{"formula": "ordered Si0.5Sn0.5", "sg": "Pm-3m, #221", "case": "pressure: 2 GPa", "xc": "CHGNet 0.3.0 (machine-learned potential)", "enthalpy relative to the I-4m2 phase [meV atom⁻¹]": 22.39}
{"formula": "WTaO4", "sg": "I-4m2, #119", "case": "12 GPa, relaxed from the F222 structure", "xc": "MACE-MPA-0 (machine-learned potential)", "enthalpy relative to the I-4m2 phase [meV atom⁻¹]": 0.000}